Simulation summary

r2SCAN predicts that GaAu5Ag4 [P-1] has a gallium 4p occupation number per atom of 2.5 and a centre of gravity of the occupied Ga 4p states with respect to the Fermi energy of -4.01 eV.